| Crystal | Space group | Theory | Remark | Magnetization M [μB per atom] |
|---|---|---|---|---|
| TbTa4C5 | R-3m, No. 166 | DFT (r2SCAN) | 4f moments left out | 0.00 |
| Li3AuS2 | P42/mcm, No. 132 | r2SCAN+rVV10 | - | 0.00 |
| Pb2(C2O4)Cl2 | C2/m | DFT (r2SCAN) | - | 0.00 |
| Rb3PtSb | Cmcm, No. 63 | r2SCAN+rVV10 | - | 0.00 |
| NaGeTaS5 | P-1, No. 2 | r2SCAN+rVV10 | - | 0.00 |
| SmMnO3 | Pnma | DFT (r2SCAN) | 4f moments left out | 0.00 |
| ThSbTe | P4/nmm, No. 129 | DFT (r2SCAN) | - | 0.00 |
| Zr3Po3Cl14 | P2, No. 3 | HSE06+D3 | - | 0.00 |
| RbNbOI4 | C2 | optB86b-vdW | - | 0.00 |
| trigonal lanthanum fluoride | - | DFT (r2SCAN) | - | 0.00 |
| Rh2BeZn | P4/mmm, No. 123 | DFT (r2SCAN) | - | 0.00 |
| InGa3Se2S2 | P3m1, No. 156 | rev-vdW-DF2 | - | 0.00 |
| TaMoSe4 | P-6m2, No. 187 | optB86b-vdW | - | 0.00 |
| Cu3GaSe4 | P-4m2 | DFT (PBEsol) | - | 0.00 |
| Na2LiVF6 | C2/m, No. 12 | r2SCAN+U | the magnetic order is undecided | 0.20 |
| HfZrGa | P63/mmc, No. 194 | DFT (PBEsol) | - | 0.00 |
| Ca2Mg3Zn | P63/mmc, No. 194 | DFT (r2SCAN) | - | 0.00 |
| NaMgTlPb | F-43m, No. 216 | DFT (r2SCAN) | - | 0.00 |
| La2SnS4 | Cc, No. 9 | r2SCAN+rVV10 | - | 0.00 |
| Ca3IrCl3 | Pm-3m | r2SCAN+rVV10 | - | 0.00 |
| BiSbSe2Br2 | P3m1, No. 156 | r2SCAN+rVV10 | - | 0.00 |
| InTeBr | P21/c, No. 14 | r2SCAN+rVV10 | - | 0.00 |
| Au2PbSb | Pmc21 | DFT (PBEsol) | - | 0.00 |
| Ag3O | R-3c, No. 167 | DFT (r2SCAN) | - | 0.00 |